Simulation summary

At the GGA-PBEsol level, CrS<sub>2</sub> (chromium disulfide) (Fd-3m) (FM) shows a density of states within about 0.4 eV of the Fermi level of 0.680 states/eV per atom, a spin polarisation near the Fermi level of 76.91 % and a largest spin moment on one atom of 2.225 μB.
At the PBEsol+D3(BJ) level, As<sub>4</sub>SeO (Pc) (pressurized to 4 GPa) shows a density of states within about 0.4 eV of the Fermi level of 0.316 states/eV per atom.
According to LDA, NbW (I41/amd) has a density of states within about 0.4 eV of the Fermi level of 0.692 states/eV per atom.
At the LAK level, TaTiN<sub>2</sub> (P-6) shows a density of states within about 0.4 eV of the Fermi level of 0.333 states/eV per atom.
According to revTPSS, BaPb<sub>3</sub> (R-3m) has a density of states within about 0.4 eV of the Fermi level of 0.514 states/eV per atom.
According to GGA-PBE, ZrV3O8 (C2/m) (-2% uniaxial strain along [010]) has a density of states within about 0.4 eV of the Fermi level of 0.514 states/eV per atom, a spin polarisation near the Fermi level of 95.81 %, a largest spin moment on one atom of 1.048 μB, an energy relative to the unstrained cell of 2.972 meV/atom and a uniaxial stress, positive in tension of -5.180 GPa.
At the GGA-PBEsol level, Ca2Cu (Pnma) (+2.4% uniaxial strain along [100]) shows a density of states within about 0.4 eV of the Fermi level of 0.781 states/eV per atom and an energy relative to the unstrained cell of 1.188 meV/atom.
According to GGA-PBE, MnAl (manganese aluminum) (Pm-3m) (remark: not the ground state; doubtful) has a density of states within about 0.4 eV of the Fermi level of 1.728 states/eV per atom.
At the LDA level, RhCu<sub>3</sub>Al<sub>8</sub> (C2) (ε<sub>biax</sub> = +2.4% in the (001) plane) shows a density of states within about 0.4 eV of the Fermi level of 0.357 states/eV per atom, an energy relative to the unstrained cell of 6.066 meV/atom and a mean in-plane stress, positive in tension of 2.708 GPa.
According to GGA-PBEsol, Ru5Si3 (P63/mcm) (on the lattice of Fe5Si3) has a density of states within about 0.4 eV of the Fermi level of 0.696 states/eV per atom.
According to r²SCAN+rVV10, TaTi3S8 (P-3m1) has a density of states within about 0.4 eV of the Fermi level of 0.239 states/eV per atom.
According to r²SCAN+D3(BJ), orthorhombic tungsten ditelluride (ε<sub>biax</sub> = -1.2% in the (001) plane) has a density of states within about 0.4 eV of the Fermi level of 0.207 states/eV per atom, an energy relative to the unstrained cell of 4.267 meV/atom and a mean in-plane stress, positive in tension of -2.253 GPa.